DFT results

## OH-terminated amorphous Al2O3 (7.2 OH nm⁻²), reaction [C5H7O2]* + Mo(NMe2)4 → NMe2* + [C5H7O2]Mo(NMe2)3* (Mo(NMe2)4 = tetrakis(dimethylamido)molybdenum) at a full inhibitor layer of acetylacetone (enol) (bound by Hacac + OH* → C5H7O2* + H2O; 3.6 per nm²), 1.11 nm² surface unit cell
HSE06-D3(BJ)//r2SCAN+rVV10 results
remark: not checked against measurements; a higher saddle may lie on the way; from a constrained structure, not a true saddle; one patch of a glass that a learned potential made; the slab has a lower form
ΔE‡ relative to the separated reactants: 1.96 eV
activation energy from the adsorbed state: 2.65 eV

## 4H-SiC(0001), with one H on each top Si atom, reaction Si-H* + MoOCl4 → Si-(MoOCl4·H)*, 0.98 nm² cell
HSE06-D3(BJ)//r2SCAN+rVV10 with a ωB97M-V cluster correction results
remark: r2SCAN+rVV10 missed its lab check on barriers; on the hexagonally stacked one of this polytype's two terraces
ΔE‡ relative to the separated reactants: 1.03 eV

## OH-terminated amorphous SiO2 (4.1 OH nm⁻²), reaction [C4H12NSi]* + Ru(chd)(CO)3 → [C4H12NSi]Ru(chd)(CO)2* + CO (Ru(chd)(CO)3 = tricarbonyl(1,3-cyclohexadiene)ruthenium) at a full inhibitor layer of bis(dimethylamino)dimethylsilane (bound by SiMe2(NMe2)2 + H* → SiC4H12N* + C2H7N; 2.1 per nm²), 1.45 nm² surface unit cell
rev-vdW-DF2//r2SCAN+rVV10 results
remark: not checked against measurements; an unconfirmed saddle; one patch of a glass that a learned potential made; the slab has a lower form
ΔE‡ relative to the separated reactants: 1.27 eV
activation energy from the adsorbed state: 1.95 eV

## amorphous TiO2 with 4.1 OH per nm², reaction O-[C5H13O2Si]* + MoO2Cl2 → O-MoOCl2(O[C5H13O2Si])* at a full inhibitor layer of trimethoxy(propyl)silane (bound by Si(nPr)(OMe)3 + H* → SiC5H13O2* + CH4O; 2.0 per nm²), less one molecule per cell,, 1.46 nm² cell
optB88-vdW//r2SCAN+rVV10 results
remark: not checked against measurements; from a constrained structure, not a true saddle; one patch of a glass that a learned potential made
ΔE‡ relative to the separated reactants: -0.17 eV
activation energy from the adsorbed state: 1.04 eV

## bare Ru(0001), reaction [C4H10O3P]H* + MoCl5 → [C4H10O3P]MoCl4* + HCl at a full inhibitor layer of butylphosphonic acid (bound by BuPO3H2 → PC4H10O3* + ½ H2; 5.7 per nm²), 1.57 nm² cell
rev-vdW-DF2//r2SCAN+rVV10 results
remark: not checked against measurements; from a constrained structure, not a true saddle; the reference layer relaxed to a lower form
ΔE‡ relative to the separated reactants: 2.83 eV

## W (110), bare, reaction HfCp(OMe)3 → C8H13HfO3* + H* (by C-H scission; HfCp(OMe)3 = (cyclopentadienyl)trimethoxohafnium) at a full inhibitor layer of acetic acid (bound by AcOH → C2H3O2* + ½ H2; 7.4 per nm²), 1.48 nm² surface unit cell
rev-vdW-DF2//r2SCAN+rVV10 results
remark: not checked against measurements; the inhibitors move aside, over an unknown barrier
ΔE‡ relative to the separated reactants: 2.62 eV
activation energy from the adsorbed state: 3.09 eV
inhibitor-induced shift in transition-state energy (inhibited minus uninhibited surface, each at its best site): 5.29 eV
energy change of reaction from isolated reactants to adsorbed products: 2.17 eV

## hydrogenated amorphous silicon carbonitride (a-SiCN:H, 39 at.% H, Si36N22C28H54 cell), reaction Si-CH3 + HCl → Si-Cl + CH4 of one molecule with one Si-CH3 bond, lowest of all such bonds tested
PBE0-D3(BJ) on r2SCAN+rVV10 geometries results
remark: barely checked against measurements; the glass is a bond-switching model; probably about 0.2 eV too low, to judge by coupled cluster on molecules; a higher saddle may lie on the way
TS energy (relative to the isolated molecule and bare glass): 0.67 eV

## Mo (110), bare, reaction MoCl5 → MoCl5* (between the inhibitors) at a full inhibitor layer of 1-hexyne (bound by BuCCH → C6H9* + ½ H2; 5.9 per nm²), less one molecule per cell,, 1.54 nm² surface unit cell
optB88-vdW//r2SCAN+rVV10 results
remark: not checked against measurements; the top may be a constrained point on the way into the layer
ΔE‡ relative to the separated reactants: -0.66 eV

## CaMgSi2O6 in the amorphous state, reaction Ca-O + H2O → Ca-OH + H-O of one molecule with one Ca-O bond, lowest of all such bonds tested
PBE0-D3(BJ) on r2SCAN+rVV10 geometries results
remark: barely checked against measurements; a learned potential made the glass; probably about 0.2 eV too low, to judge by coupled cluster on molecules; the search is unsure in glasses with a metal; the molecule may have easier ways to react
TS energy (relative to the isolated molecule and bare glass): -0.47 eV

## a-Si3N4 with 4.3 NH2/nm² and 4.3 NH/nm², reaction [CHO2]* + Hf(NMe2)4 → NMe2* + [CHO2]Hf(NMe2)3 (Hf(NMe2)4 = tetrakis(dimethylamido)hafnium) at a full inhibitor layer of HCOOH (bound by HCOOH + NH2* → CHO2* + NH3; 4.3 per nm²), 1.16 nm² surface unit cell
ωB97M-V//r2SCAN+rVV10 results
remark: not checked against measurements; an unconfirmed saddle; its edge-sharing tetrahedra may be unusually reactive; one patch of a glass that a learned potential made; other bonds change too; the slab has a lower form
ΔE‡ relative to the separated reactants: -0.38 eV
activation energy from the adsorbed state: 0.73 eV

## Si(100)-(2×1), with one Cl on each dimer atom, reaction Cl* + Si2H6 → H* + SiH2(SiH3)Cl, 1.18 nm² cell
HSE06-D3(BJ)//r2SCAN+rVV10 results
remark: r2SCAN+rVV10 missed its lab check on barriers
ΔE‡ relative to the separated reactants: 1.23 eV

## OH-terminated amorphous HfO2 (6.7 OH nm⁻²), reaction [C2H5O]* + Ru(EtCp)2 → EtCp* + [C2H5O]Ru(EtCp) (Ru(EtCp)2 = bis(ethylcyclopentadienyl)ruthenium) at a full inhibitor layer of ethanol (bound by EtOH + OH* → C2H5O* + H2O; 5.9 per nm²), 1.19 nm² surface unit cell
r2SCAN+rVV10 results
remark: not checked against measurements; an inhibitor lifts off the surface, over an unknown barrier; from a constrained structure, not a true saddle; one patch of a glass that a learned potential made
ΔE‡ relative to the separated reactants: 4.09 eV
activation energy from the adsorbed state: 4.87 eV

## amorphous WO3 with 4.1 × 10¹⁴ OH/cm² (model of W native oxide), reaction O-H* + Ru(EtCp)2 → O-Ru(EtCp)* + EtCpH (Ru(EtCp)2 = bis(ethylcyclopentadienyl)ruthenium) at a full inhibitor layer of (dimethylamino)trimethylsilane (bound by SiMe3(NMe2) + H* → SiC3H9* + C2H7N; 2.7 per nm²), 1.46 nm² surface unit cell
HSE06-D3(BJ)//r2SCAN+rVV10 results
remark: not checked against measurements; a higher saddle may lie on the way; an unconfirmed saddle; one patch of a glass that a learned potential made
ΔE‡ relative to the separated reactants: 3.20 eV
activation energy from the adsorbed state: 3.94 eV
inhibitor-induced shift in transition-state energy (inhibited minus uninhibited surface, each at its best site): 3.33 eV

## amorphous SiO2 with one OH group to six Si (modelled as Si36O75H6), reaction Si-O + HCl → Si-Cl + H-O of one molecule with one Si-O bond, mean over 3 typical bonds
rev-vdW-DF2 on r2SCAN+rVV10 geometries results
remark: barely checked against measurements; the glass is a bond-switching model; probably about 0.2 eV too low, to judge by coupled cluster on molecules; at some sites the attacked bond doesn't fully break; at some sites it includes a lasting rearrangement of the glass
TS energy (relative to the isolated molecule and bare glass): 1.65 eV

## bare TiN(100) surface, reaction MoCl5 → MoCl4* + Cl* at a full inhibitor layer of hexafluoroacetylacetone (enol) (bound by Hhfac → C5HO2F6* + ½ H2; 2.8 per nm²), 1.78 nm² surface unit cell
rev-vdW-DF2//r2SCAN+rVV10 results
remark: not checked against measurements; an unconfirmed saddle
ΔE‡ relative to the separated reactants: 0.81 eV
inhibitor-induced shift in transition-state energy (inhibited minus uninhibited surface, each at its best site): 5.64 eV

## pristine C54-TiSi2(001), reaction MoO2Cl2 → MoO2Cl* + Cl* at a full inhibitor layer of 3-hexyne (bound by hexyne → C6H9* + H*; 2.6 per nm²), less one molecule per cell,, 1.57 nm² surface unit cell
r2SCAN+rVV10 results
remark: not checked against measurements; the slab has a lower form
ΔE‡ relative to the separated reactants: -3.36 eV
activation energy from the adsorbed state: 1.36 eV
energy change of reaction from isolated reactants to adsorbed products: -3.64 eV

## bare Pt(111), reaction HfCl4 → HfCl3* + Cl* at a full inhibitor layer of 3-hexyne (bound by hexyne → C6H9* + ½ H2; 3.0 per nm²), less one molecule per cell,, 1.67 nm² cell
optB88-vdW//r2SCAN+rVV10 results
remark: not checked against measurements
ΔE‡ relative to the separated reactants: -0.80 eV
activation energy from the adsorbed state: 0.41 eV
inhibitor-induced shift in transition-state energy (inhibited minus uninhibited surface, each at its best site): 0.43 eV
energy change of reaction from isolated reactants to adsorbed products: -0.84 eV

## hydroxylated m-ZrO2(-111) surface (4.5 bridging OH/nm²), reaction O-H* + Zr(NMe2)4 → O-Zr(NMe2)3* + HNMe2 (Zr(NMe2)4 = tetrakis(dimethylamido)zirconium) at a full inhibitor layer of bis(dimethylamino)dimethylsilane (bound by SiMe2(NMe2)2 + H* → SiC4H12N* + C2H7N; 2.3 per nm²), 1.33 nm² surface unit cell
HSE06-D3(BJ)//r2SCAN+rVV10 results
remark: not checked against measurements; from a constrained structure, not a true saddle; the reference layer relaxed to a lower form
ΔE‡ relative to the separated reactants: 4.62 eV
activation energy from the adsorbed state: 5.32 eV
inhibitor-induced shift in transition-state energy (inhibited minus uninhibited surface, each at its best site): 7.42 eV

## disordered RuO2 layer on Ru(0001), with 3.8 OH per nm² (a model of ruthenium's native oxide), reaction [C4H12NSi]* + Ru(tmm)(CO)3 → [C4H12NSi]Ru(tmm)(CO)2* + CO (Ru(tmm)(CO)3 = tricarbonyl(trimethylenemethane)ruthenium) at a full inhibitor layer of bis(dimethylamino)dimethylsilane (bound by SiMe2(NMe2)2 + H* → SiC4H12N* + C2H7N; 1.9 per nm²), less one molecule per cell,, 1.57 nm² cell
optB88-vdW//r2SCAN+rVV10 results
remark: not checked against measurements; an unconfirmed saddle; its electronic state is in doubt; one patch of a glass that a learned potential made
ΔE‡ relative to the separated reactants: 1.01 eV
activation energy from the adsorbed state: 2.01 eV